Q: What does HSEsol give for NiCu4Al2 (R-3m)?
A: The near-Fermi-level density of states (DOS, window half-width ≈ 0.2 eV) is 0.244 states/eV per atom.

Q: What does HSE06+D3 give for In4Ga2Te3Se3 (P3m1) (-1.2% biaxial strain in the (0001) plane)?
A: The calculated bandgap is 1.27 eV.

Task: estimate the DFT-r2SCAN result for Ni4PdPtRu2 (Pmm2).
Answer: heat of formation 0.19 eV per atom

Q: What does DFT (LDA) give for AgInIrMg (P-43m)?
A: The near-Fermi-level density of states (DOS, window half-width ≈ 0.4 eV) is 0.371 states/eV per atom.

Task: estimate the DFT-r2SCAN result for NbSi2Zr2 (P4/mbm) (-1.2% uniaxial deformation along [110]).
Answer: average transverse strain 0.322 %

Task: estimate the HLE16 result for delafossite copper indium oxide (R-3m) ([1-100], [11-20] shear strain component = +4.5%).
Answer: calculated minimum direct band gap 1.718 eV

Task: estimate the DFT-HSE06 result for Ni2GeO4 (Fd-3m).
Answer: calculated bandgap 3.78 eV

Task: estimate the DFT-r2SCAN result for GeS2 (germanium disulfide) (P6_3/mmc).
Answer: near-Fermi-level density of states (DOS, window half-width ≈ 0.2 eV) 0.379 states/eV per atom

Task: estimate the r2SCAN+SOC result for MoSi2W2 (P4/mbm) (remark: doubtful).
Answer: near-Fermi-level density of states (DOS, window half-width ≈ 0.2 eV) 0.467 states/eV per atom

Task: estimate the DFT (LDA) result for Fe3Ni5 (P4/mmm) (under an applied pressure of 6 GPa).
Answer: magnetic moment 1.31 μB per atom

Task: estimate the DFT-PBEsol result for FeIr3Pd3Pt (Pmm2) (ferromagnetic alignment).
Answer: unit-cell edge length a 3.824 Å, unit cell dimension b 3.831 Å, lattice parameter c 7.672 Å, mass per unit volume 16.94 g/cm3 and ⟨d_NN⟩ 2.670 Å

Q: What does DFT-HSE06 give for BaNiPb2 (Cmcm)?
A: The Debye temperature (elastic) is 177.8 K.